Simulation summary

Compound	Case	Theory	Remark	Barrier to permeation (highest point of the easiest path through the glass, relative to the free gas) [eV]	Barrier to diffusion (highest point of the easiest path through the glass, relative to the lowest site) [eV]
densified SiO$_2$ glass	one Cl2 molecule, bottleneck of one cell, ring = 9 Si + 9 O, d(bottleneck center–nearest atom) = 1.96 Å in the unperturbed host, guest–host d$_{min}$ = 2.59 Å for Cl···O	r²SCAN on r²SCAN+rVV10 geometries	not checked against measurements; the glass is a bond-switching model; for the intact gas, which may also react with the glass	3.07	2.67
porous carbon-doped oxide (SiCOH) with a methyl-to-silicon ratio of 2:3 (Si$_{27}$C$_{18}$O$_{45}$H$_{54}$ supercell)	one NH3 molecule, bottleneck geometry for a single cell: centre to nearest atom of the empty glass 2.65 Å, shortest guest–glass separation N···H 2.60 Å	rev-vdW-DF2 on r²SCAN+rVV10 geometries	not checked against measurements; the glass is a bond-switching model	-0.21	0.11